DFT results

According to vdW-DF, the lutetium vanadium oxide Lu2V3O8 in C2/m has a calculated electronic band gap of 0.0 eV.
According to r²SCAN+D3(BJ)-ATM, Ag2Cu7 intermetallic in P-31m has a calculated electronic band gap of 0.0 eV.